Crystal; Symmetry; Theory; Result
Ba2LaTi3O9; Cmmm; r2SCAN+U; "ρλ along the worst axis 54.0 ×10⁻¹⁶ Ω m²; degree of transport spin polarisation 100 %"
SrCa2Al2Ge2; Immm; r2SCAN; ρλ along the worst axis 304 ×10⁻¹⁶ Ω m²